Calculated properties

## zinc-blende GaAs (F-43m), Te on As's site next to a vacancy of Ga, charge -1, spin 1/2, about Cs symmetry, nucleus: Ga with 4 As at 2.45 to 2.47 Å, 2.45 Å from the atom with the most spin
DD-PBE0 on HSE06 geometries results
remark: sensitive to the k-mesh
spin-up minus spin-down electron count in the atom's Voronoi cell: 0.010 electrons

## IrSi (Pnma, no. 62), substitutional Ta on the Si site, Δμ$_i$ ≤ 0 and vacancy E$_f$ ≥ 0 as the only bounds on the rich limits, no limits from other compounds
r2SCAN results
remark: not checked against measurements
dissolution energy of Ta from bulk Ta (Ir-rich): -0.27 eV
dissolution energy of Ta from bulk Ta (Si-rich): 1.19 eV

## unpassivated RuO$_2$(110) surface, etch step SF6(g) → 2 F (each on 1 Ru) + SF4 (near the surface, with no covalent bond to it) (SF6 breaking its S-F bond), 1.18 nm² surface cell
r2SCAN+rVV10 results
remark: r2SCAN+rVV10's magnetism here may be an artefact
interatomic F-S distance in the activated complex (bond cleaved by the reaction): 1.77 Å
minimum possible magnitude of the TS imaginary frequency: 492 cm^-1

## amorphous Ga-Zn oxide (Ga:Zn = 2:1), O atom (bonded to 2 Ga and 1 Zn; 2.94 Å from the defect) at an O vacancy (charge 0; the missing O was bonded to 2 Ga and 1 Zn; nearest metals Ga at 1.5 Å, Ga at 1.6 Å, Zn at 2.4 Å, Zn at 3.1 Å and Ga at 3.2 Å)
r2SCAN results
remark: such values missed their lab check; a learned potential made the glass
¹⁷O QCC (C_Q): 4.61 MHz
asymmetry parameter of the nuclear quadrupole interaction: 0.45

## cubic diamond (C), substitutional Zn, spin magnetic moments of 2 and 1 μB in charge states 0 and -1, respectively
r2SCAN results
remark: the spin is unsure; this method missed its lab check
(0/-1) level relative to the valence band maximum: 1.54 eV
(0/-1) level's depth below the conduction band minimum: 2.81 eV

## otherwise bare GaN(10-10), reaction N2H4(g) + CH3* → N2H3* + CH4(g) (exchange with a surface group; the molecule's H atom bonds to the surface group's C atom, and the rest of the molecule stays on the surface) at a surface Ga atom, with an H-terminated N neighbour, 1.32 nm² supercell
RPBE//r2SCAN+rVV10 results
remark: not checked against measurements
surface reaction barrier from the adsorbed reactant, E$_{act}$: 1.83 eV
transition-state energy relative to the separated reactants: 0.63 eV
E$_a$,rev (from adsorbed products): 0.98 eV

## RuSi (Pm-3m), in uniaxial strain normal to (100), lateral lattice held
r2SCAN results
remark: run without spin, though a magnetic state lies lower at the highest stress; past the first instability in r2SCAN
E$_{strain}$ at tensile strain ε = 48%: 1491.2 meV per atom
E$_{strain}$ at tensile strain ε = 51%: 1600.9 meV per atom

## PH on Al/Cu-terminated η2-CuAl(001) (axis setting b < c < a)
RPBE//rev-vdW-DF2 results
remark: the same calculation in rev-vdW-DF2 missed its lab check
formation energy (reference species: PH$_3$(g), H$_2$(g)): -0.73 eV

## OH-terminated m-ZrO$_2$(-111) (4.5 bridging OH nm⁻²), Si atom (bonded to 3 H and N, and to 2 O of the surface) of intact adsorbed trisilylamine, surface coverage 0.75 nm⁻²
r2SCAN+rVV10 results
min. Si-H bond distance: 1.51 Å
Si-H bond length (max): 1.64 Å
d(Si–N): 1.92 Å
length of the shortest bond from silicon to surface oxygen: 1.82 Å
length of the longest bond from silicon to surface oxygen: 1.87 Å
z coordinate relative to the highest non-hydrogen atom of the slab without adsorbate: 0.8 Å

## polar orthorhombic (Pca21) HfO2 with Al on 3.12% of the cation sites and P on 3.12% of the cation sites, stress-free, one quasi-random Hf30AlPO64 cell
HSE06 results
remark: not checked against measurements; a more distorted form of the stress-free polar phase is lower
average high-frequency dielectric constant ε$_∞$: 4.32

## CuAl2 (I4/mcm), free-standing 3.11 nm thick (110) film, 29 atomic layers, both faces Al-terminated and cut 1.35 Å above the next Al layer, with 4.9 O atoms/nm² adsorbed in an ordered layer on the top face, 300 K, current along [001]
RPBE on rescaled r2SCAN geometries results
remark: not checked against measurements
ballistic-limit G/W: 27.6 G₀/nm
ballistic conductance per unit area: 0.674 ×10¹⁵ S/m²
ballistic conductance per unit area relative to bulk: 0.597
relative conductivity σ/σ$_{bulk}$ (constant-τ approximation, same τ for both): 0.426
G$_{bal}$/G$_{bal}$,clean along the same crystal direction: 0.762

## amorphous In-Ga-Zn oxide (In:Ga:Zn = 10:1:1), Ga atom (bonded to 5 O; 2.48 Å from the defect) at interstitial H (charge -1; as a hydroxyl; nearest metals Ga at 2.5 Å, In at 2.7 Å, In at 2.9 Å, In at 2.9 Å and In at 2.9 Å)
LAK on r2SCAN geometries results
remark: such values missed their lab check; a learned potential made the glass; metals trap two of the electrons, and in HSE06 such forms are almost never as stable as charge +1; the sign means little, as η is near 1
nuclear quadrupole coupling constant C_Q of ⁷¹Ga: -14.0 MHz

## missing O atom near the interface of a Si$_4$O$_5$N$_2$ film on Si(001), distance to interface 2 = 4.8 Å, in a-Si$_4$O$_5$N$_2$, Si coordination number 2
HISS results
remark: one site in one model; shallow levels aren't counted
single stable charge state over the full range of E$_F$ in the Si gap: 0.00 e

## V-for-Si substitution in the near-interface region of SiO$_2$ on polar-oriented 4H-SiC, site bound to 4 C in 4H-SiC, 1.3 Å from interface 2, where its (000-1) carbon face meets SiO$_2$
r2SCAN results
remark: one site in one model; one charge is only metastable; includes a wider rearrangement of the stack; not converged with the cell's size
-1/-2 trap level above the valence band edge of 4H-SiC: 2.63 eV
-1/-3 trap level above the valence band edge of 4H-SiC: 2.87 eV
-2/-3 trap level above the valence band edge of 4H-SiC: 3.11 eV

## HfSiO$_4$ (I4$_1$/amd, no. 141), substitutional Y on the Hf site paired with substitutional B on the Si site, charge -1, spin 1/2, about Cs symmetry, nucleus: Si with 4 O at 1.62 to 1.63 Å, 4.84 Å from the atom with the most spin
HSE06 results
remark: the isotropic part lacks core polarization
smallest-magnitude principal value of the ²⁹Si hyperfine tensor: 0.39 MHz
middle principal silicon-29 HFC value by magnitude: 1.33 MHz
silicon-29 hyperfine interaction along the principal axis of strongest coupling: 1.39 MHz

## α-Al$_2$O$_3$ (R-3c, no. 167), interstitial H paired with substitutional F on the O site, total spin moment of 0 μB in the +2 charge state and 1 μB in the +1 charge state, with a metastable structure in the +2 charge state
HISS results
remark: one charge is never the lowest (negative U); the pair isn't bound at some charges
ΔQ (+2/+1): 2.31 amu^½ Å
max. atomic displacement, +2/+1: 0.99 Å

## an O vacancy near the interface of SiO2 on Si(001) (model 3), 0.9 Å into the Si from interface 1, total charge 0, reaction: among the atoms of Si-Si + NH3, a step that breaks N-H and forms Si-H
HSE06 results
remark: one path at one site in one model; not checked against measurements
initial-state energy, E$_{IS}$, with the lone neutral site and NH$_3$ in the gas phase as the energy zero: -0.13 eV
FS energy referenced to the separated reactants, neutral site and gas-phase NH$_3$: -0.46 eV

## yttrium at the Σ13 (320)[001] symmetric tilt boundary of face-centered cubic Cu, Cu substitutional site, 1.7 Å off the boundary plane, 1 solute/0.69 nm²
r2SCAN results
remark: this method missed its lab check
impurity segregation energy with respect to the substitutional position in bulk Cu (negative = attractive): -1.37 eV

## the gas-phase dissociative ionization e⁻ + SiF3(OtBu) → SiF3⁺ + OtBu + 2 e⁻
CCSD(T)//ωB97X-D3(BJ) results
remark: not checked against measurements
thermodynamic threshold energy at 0 K: 14.69 eV

## Mo(NH$_2$)(PF$_3$)$_4$* → Mo(NH$_2$)(PF$_3$)$_3$* + PF$_3$* on the Mo/N-terminated β-Mo$_2$N(001) surface
harmonic transition-state theory on RPBE//rev-vdW-DF2 results
remark: only an estimate, as no saddle converged
log10 of the rate constant of the forward reaction in s⁻¹ at 200 °C: 13.0
log10 of the rate constant of the forward reaction in s⁻¹ at 300 °C: 13.1
log10 of the rate constant of the forward reaction in s⁻¹ at 400 °C: 13.1
log10(k$_{rev}$/s⁻¹) at 300 °C, per site at unit coverages: 1.3

## transition state of the gas-phase protolysis Rh(EtCp)(chd) + HI → Rh(chd)I + EtCpH, singlet path; EtCpH: 1-ethylcyclopentadiene, chd: 1,3-cyclohexadiene
ωB97X-D3(BJ) results
H···C separation in the nascent bond: 1.37 Å
Mayer bond index for the forming H-C bond: 0.43

## gas-phase reaction Ta(N(CH$_3$)$_2$)5 + OH → Ta(CH$_3$NCH$_2$)(N(CH$_3$)$_2$)4 + H$_2$O
ωB97X-D3(BJ) results
Hirshfeld stockholder charge on the first product's tantalum atom: 0.73 e
O-H bond length in the second product (bond formed by the reaction): 0.96 Å
second-product Mayer bond order for the newly created O–H bond: 1.00
q(O) (Hirshfeld, second product): -0.33 e

## a single Ir adatom at a B step (with a triangular microfacet) of Au(111)
r2SCAN+rVV10 results
remark: this method missed its lab check on metal adatoms; probably depends on the cell's size; functionals disagree on its spin; one such structure, met by chance
E$_{ads}$ (free-atom reference) after it has entered or rearranged the surface: -5.432 eV

## β-ZrF$_4$(100) with one added ZrF$_4$ unit, reaction ZrBr3* + F* + HBr(g) → ZrBr4* + HF(g) at the added Zr atom (originally bonded to 6 F), 1.54 nm² surface cell
HSE06-D3(BJ)//r2SCAN+rVV10 results
remark: not checked against measurements; a state may be metastable
reaction energy of the ligand uptake step: 0.32 eV

## clean m-HfO$_2$(-111), surface Hf atom (bonded to 6 O, and to Cl of the adsorbate; 1.3 Å below the adsorbate-free surface's top heavy atom; one of 2 alike) beside intact adsorbed MoOCl4, surface coverage 0.76 nm⁻²
r2SCAN ΔSCF on r2SCAN+rVV10 geometries results
remark: its lab check passed, but had no case like this; less sure for a transition metal in a compound
ΔBE(Hf 4f7/2) vs. the substrate peak: 0.06 eV
Hf 4f7/2 BE shift from the substrate line (initial-state part only): 0.06 eV
final-state contribution to the Hf 4f7/2 core-level shift relative to the substrate peak: 0.00 eV

## non-crystalline Ga-Zn oxide of metal composition Ga:Zn = 1:1, H on metal at an O vacancy holding two H (charge +2)
HSE06 on r2SCAN geometries results
remark: such values missed their lab check, which had only other elements; a learned potential made the glass; some sites include a lasting rearrangement of the glass
mean magnitude of the ²H quadrupolar coupling constant C_Q over 8 sites: 0.077 MHz
minimum magnitude of the ²H quadrupolar coupling constant C_Q over 8 sites: 0.057 MHz
highest absolute value of C_Q(²H) across 8 sites: 0.113 MHz
1σ scatter of absolute ²H C_Q values over 8 sites: 0.016 MHz

## SiF$_3$-N(SiH$_3$)$_2$ cluster (model of silicon nitride) at the second transition state of aqueous Si-N cleavage by F⁻, 4 further explicit waters, etchant at 1 mol/L, associative path; at this point: Si-O forms
ωB97M-V/SMD//B3LYP-D4 results
Wiberg index of the scissile Si–N bond to the leaving group: 0.70
intrinsic atomic orbital (IAO) charge on the Si center: 1.98 e
intrinsic atomic orbital (IAO) charge of the departing nitrogen: -1.32 e
Wiberg bond order of the Si–O bond being formed: 0.08

## interstitial O near the interface of amorphous SiO2 on amorphous InGaZnO4, 6.2 Å into the amorphous SiO2 from interface 2, bonded to 1 O + 1 Si at charge 0, Fermi level at the VBM of amorphous InGaZnO4, against O2 molecules
HSE06 results
remark: one site in one model; not checked against measurements
E^f (q = 0): 1.67 eV

## amorphous In-Ga oxide (In:Ga = 1:1), hydroxyl's O at interstitial H (charge +1)
HSE06 on r2SCAN geometries results
remark: such values missed their lab check; a learned potential made the glass; some sites include a lasting rearrangement of the glass
mean magnitude of the nuclear quadrupole coupling constant C_Q of ¹⁷O over the 5 sites bonded to 3 In: 4.88 MHz
mean abs(C_Q) of ¹⁷O bonded to 1 In and 1 Ga (9 sites): 5.99 MHz

## a 6-layer stack of MoS2 in AbA BcB CaC BcB CaC AbA stacking, sites lettered from the bottom, anions in capitals
HSE06 on r2SCAN+rVV10 geometries results
remark: not checked against measurements
layer 6 character of the valence-band maximum (bottom layer = 1): 6 %
conduction band edge at K with respect to the vacuum level above the slab: -4.367 eV
layer-projected weight of the conduction band minimum (CBM) on layer 1 from the bottom: 100 %
layer-projected weight of the conduction band minimum (CBM) on layer 2 from the bottom: 0.00 %
layer-projected weight of the conduction band minimum (CBM) on layer 3 from the bottom: 0.00 %
layer-projected weight of the conduction band minimum (CBM) on layer 4 from the bottom: 0.00 %

## gaseous BO, name: boron monoxide
binary-encounter-Bethe (BEB) theory on G0W0 levels//ωB97X-D3(BJ) results
remark: this method missed its lab check
total electron ionization (EI) cross-section maximum: 3.21 Å²

## reaction Ti(CH3)2Cp2* → Ti(cyclo[CCHCHCHCH])(CH3)2(Cp)* + H* on Si/Ti-terminated Ti5Si3(0001)
r2SCAN+rVV10//rev-vdW-DF2 results
remark: this method puts whole depositions too far uphill; run without spin, with rev-vdW-DF2's change with spin added; the program warned about an electronic state; an adsorbate's ring lies on the surface, and has nearly left its metal
reaction energy at infinite separation of the adsorbed species: -1.55 eV